SbGaO$_3$ (P4mm) was studied in r2SCAN+D3(BJ), where its electron effective mass equals 0.36 m_0.